Computed values

BaPbMgBr6 [P-31c] | r2SCAN+rVV10 | closest Mg–Br contact distance 2.68 Å | closest Pb–Br contact distance 3.01 Å | closest Ba–Br contact distance 3.21 Å
orthorhombic Pt<sub>2</sub>Cu<sub>5</sub>Ge [Pbam] | r2SCAN | electronic DOS at the Fermi energy 0.36 per eV per atom
KCu4As2 [R-3m] | r2SCAN | imaginary part of the interband dielectric function at 3 eV 11 | imaginary part of the interband dielectric function at 5 eV 6.9
Mg2TiFeRh4 [P4/mmm] | r2SCAN | reflectivity at 450 nm 57 % | reflectivity at 550 nm 56 % | reflectivity at 633 nm 55 % | reflectivity at 650 nm 55 %